* HgBa₂Ca₂Zn₃O₈ (space group P4/mmm): LDA density of states within about 0.4 eV of the Fermi energy 0.137 states/eV per atom
* NbW3O8 (space group Cm): PBE density of states within about 0.4 eV of the Fermi energy 0.305 states/eV per atom
* Ti2V4TaNbSi8 (space group Amm2), -2.4% uniaxial strain along [100]: LDA density of states within about 0.4 eV of the Fermi energy 0.631 states/eV per atom
* tantalum titanium tin selenide (TaTi₂SnSe₈) (space group P2/m), +3.38% shear strain between [100] and [010]: PBE+D3(BJ) density of states within about 0.4 eV of the Fermi energy 0.368 states/eV per atom, energy relative to the unstrained structure 3.103 meV atom⁻¹, shear stress 1.321 GPa
* Ba₂Mn₂Sb₂O (space group P6₃/mmc), +2% biaxial strain in the (0001) plane: AM05 density of states within about 0.4 eV of the Fermi energy 0.455 states/eV per atom, spin polarization near the Fermi level -47.57 %, highest spin moment of any atom 4.219 μB
* Fe8Co5Pd3 (space group Cmm2), +3% biaxial strain in the (001) plane: PBE density of states within about 0.4 eV of the Fermi energy 0.879 states/eV per atom, spin polarization near the Fermi level -66.86 %, highest spin moment of any atom 2.931 μB, mean in-plane normal stress in the tension-positive convention 7.121 GPa
* W₂Mo₂SeTe₇ (space group Pm), +1% biaxial strain in the (001) plane: rev-vdW-DF2 density of states within about 0.4 eV of the Fermi energy 0.320 states/eV per atom
* titanium vanadium oxide (TiVO₄) (space group Pmc2₁): r2SCAN density of states within about 0.4 eV of the Fermi energy 0.130 states/eV per atom, spin polarization near the Fermi level 96.24 %, highest spin moment of any atom 0.777 μB